First-principles data

DFT (PBE) predicts that a two-dimensional (2D) nanosheet of ordered WSe₁.₅S₀.₅ (+2% uniaxial strain along a shortest lattice vector) has a transverse strain in the plane of -0.409 %.

DFT (PBEsol) gives a two-dimensional (2D) nanosheet of Sn₃S₄Se₂ (-0.75% uniaxial strain in its plane, at right angles to a shortest lattice vector) a transverse strain in the plane of 0.186 %.

DFT (r2SCAN) predicts that a two-dimensional (2D) nanosheet of W₂MoS₃Se₃ (+3.6% uniaxial strain in its plane, at right angles to a shortest lattice vector) has a transverse strain in the plane of -0.731 %.

DFT (PBE) gives a two-dimensional (2D) nanosheet of HfZrSe₂Te₂ (+1.5% uniaxial strain along a shortest lattice vector) a transverse strain in the plane of -0.287 %.

DFT (PBEsol) gives a two-dimensional (2D) nanosheet of TaNbS₂Se₂ (-1% uniaxial strain along a shortest lattice vector) a transverse strain in the plane of 0.178 %.

DFT (PBEsol) predicts that a two-dimensional (2D) nanosheet of CdNi₂Br₆ (-2% uniaxial strain in its plane, at right angles to a shortest lattice vector) has a transverse strain in the plane of 0.563 %.

DFT (r2SCAN) gives a two-dimensional (2D) nanosheet of MnSb₂F₁₂ (-0.75% uniaxial strain in its plane, at right angles to a shortest lattice vector) a transverse strain in the plane of 0.265 %.

DFT (PBE) gives a sheet of WNbS3Se (-0.75% uniaxial strain in its plane, at right angles to a shortest lattice vector) a transverse strain in the plane of 0.197 %.

DFT (PBE) predicts that a two-dimensional (2D) nanosheet of Sb₃InSe₂Te₄ (-0.75% uniaxial strain in its plane, at right angles to a shortest lattice vector) has a transverse strain in the plane of 0.168 %.

DFT (PBE) gives a two-dimensional (2D) nanosheet of TiSnS₄ (-1.5% uniaxial strain along a shortest lattice vector) a transverse strain in the plane of 0.409 %.

DFT (PBE) gives a two-dimensional (2D) nanosheet of Hf₂PtS₅Se (+1% uniaxial strain in its plane, at right angles to a shortest lattice vector) a transverse strain in the plane of -0.138 %.

DFT (PBE) predicts that a two-dimensional (2D) nanosheet of ordered WSe₁.₅Te₀.₅ (+1.5% uniaxial strain in its plane, at right angles to a shortest lattice vector) has a transverse strain in the plane of -0.259 %.